Calculated properties

HSE06 with spin-orbit coupling predicts that NaLi2Ca3Mg3SbAs2Te3 (P31m) has a theoretical band gap of 2.25 eV.
r2SCAN+U gives NiCu<sub>2</sub>O<sub>2</sub> (C2/c) a theoretical band gap of 0.92 eV.
r2SCAN+rVV10 gives Tl2InAlTe4 (P4/nbm) a theoretical band gap of 0.85 eV.
r²SCAN predicts that AuLa<sub>5</sub>Te<sub>4</sub> (I4/m) has a theoretical band gap of 0.00 eV.
HSE06+D3 predicts that SnPbTeSe (R3m) has a theoretical band gap of 0.24 eV.
DD-r2SCANH with spin-orbit coupling gives InSi<sub>2</sub>P (Pmn2<sub>1</sub>) a theoretical band gap of 1.21 eV.
DD-r2SCANH with spin-orbit coupling predicts that SnPbNaSbO<sub>6</sub> (R3) has a theoretical band gap of 2.91 eV.
r2SCANh gives AlZnON (Pmc2<sub>1</sub>) a theoretical band gap of 3.30 eV.
HSE06 predicts that TaAlZn<sub>2</sub>N<sub>4</sub> (Pm) has a theoretical band gap of 2.58 eV.
r2SCAN+rVV10 gives GaBe<sub>2</sub>LiSe<sub>4</sub> (I-4) a theoretical band gap of 2.58 eV.
HSE06+D3 gives GaIn<sub>2</sub>SiS<sub>3</sub> (P-3m1) a theoretical band gap of 1.40 eV.
HSE06 predicts that Na3Cu9Hf4Ti2O18 (C2221) (no spin) has a theoretical band gap of 2.95 eV.
HSE06 gives NaCoPtO4 (Imma) a theoretical band gap of 3.61 eV.
DD-RSH-CAM with spin-orbit coupling predicts that ordered Ga<sub>0.25</sub>Al<sub>0.75</sub>Sb (I-42m) has a theoretical band gap of 1.32 eV.
HSE06 predicts that Cs3RbPb2Si2 (I-4c2) has a theoretical band gap of 1.21 eV.
r2SCAN+rVV10 gives SnHfS<sub>3</sub> (Pnma) a theoretical band gap of 1.41 eV.
G0W0 with spin-orbit coupling gives BaV<sub>2</sub>O<sub>6</sub> (barium metavanadate) (Ccce) a theoretical band gap of 4.17 eV.
G0W0 with spin-orbit coupling predicts that LaSbS<sub>4</sub> (I4<sub>1</sub>/a) has a theoretical band gap of 1.64 eV.
HSE06 predicts that Sn<sub>3</sub>RhCo<sub>3</sub>Ge<sub>3</sub>Te<sub>6</sub> (R3) has a theoretical band gap of 0.86 eV.
HSE06 gives Y6BeI12 (R-3) a theoretical band gap of 0.97 eV.
r2SCAN+rVV10 gives ScCsP<sub>2</sub>Se<sub>6</sub> (P2<sub>1</sub>3) a theoretical band gap of 0.99 eV.
HSEsol predicts that ordered Hg<sub>0.5</sub>Zn<sub>0.5</sub>As<sub>2</sub> (Pc) has a theoretical band gap of 1.26 eV.
HSE06 predicts that CsPbSb (P63mc) has a theoretical band gap of 0.71 eV.
r2SCAN+rVV10 predicts that KTlGa2Te3 (C2/m) has a theoretical band gap of 1.01 eV.